compound & system & functional & remark & result \\
\hline
short-circuited Ru(0001)/Pca2_1-ZrO$_{2}$(111)/Ru(0001) heterostructure & 6 cation planes thick, hcp Ru strained to fit the film, abrupt single-domain model, polarization counted from cubic fluorite, polarized from bottom to top, with one O vacancy just above cation plane 4 from the bottom (by its place in the cubic fluorite), on a site that is threefold in the bulk, one per 46 Å², neutral cell & RPBE on r2SCAN+rVV10 geometries & not checked against measurements; an energy is sensitive to spin & uncorrected E$_{form}$ per vacancy with μ set by O$_{2}$ at 0 K 5.42 eV \\
a shorted capacitor of wurtzite AlN (0001) between W(110) electrodes & 8 cation planes thick, bcc W strained to fit the film, abrupt single-domain model, polarized from bottom to top, with one N vacancy in the layer of cation plane 4 from the bottom, one per 42 Å², neutral cell & r2SCAN+rVV10 & not checked against measurements & uncorrected E$_{form}$ per vacancy with μ set by N$_{2}$ at 0 K 6.03 eV; Bader electron transfer from the defect to the bottom electrode atoms 0.31; defect-induced change in total Bader electron population of the top electrode's host atoms 0.10 \\
a shorted capacitor of polar (Pca21) Hf0.5Zr0.5O2 (001) between Mo(110) electrodes & 8 cation planes thick, ordered alloy, bcc Mo strained to fit the film, abrupt single-domain model, polarization counted from cubic fluorite, polarized from bottom to top, with one O vacancy between cation planes 7 and 8 from the bottom, on a site that is threefold in the bulk, one per 79 Å², neutral cell & RPBE on r2SCAN+rVV10 geometries & not checked against measurements & uncorrected E$_{form}$ per vacancy with μ set by O$_{2}$ at 0 K 5.41 eV \\
short-circuited Ru(0001)/Pca2_1-Hf$_{0.5}$Zr$_{0.5}$O$_{2}$(001)/Ru(0001) heterostructure & 8 cation planes thick, ordered alloy, hcp Ru strained to fit the film, abrupt single-domain model, polarization counted from cubic fluorite, polarized from bottom to top, with one O vacancy in the outermost layer at the top interface, one per 79 Å², neutral cell & PBEsol with a finer k-mesh on r2SCAN+rVV10 geometries & not checked against measurements; the electrode is strained by up to 5.9% & uncorrected E$_{form}$ per vacancy with μ set by O$_{2}$ at 0 K 3.79 eV \\
(0001)-oriented wurtzite Al$_{0.67}$Sc$_{0.33}$N between shorted (111)-oriented platinum electrodes & 8 cation planes thick, ordered alloy with zigzag chains of the rarer cation, fcc Pt strained to fit the film, abrupt single-domain model, polarized from bottom to top, with one N vacancy in the outermost layer at the bottom interface, one per 55 Å², neutral cell & RPBE on r2SCAN+rVV10 geometries & not checked against measurements & uncorrected E$_{form}$ per vacancy with μ set by N$_{2}$ at 0 K 0.57 eV \\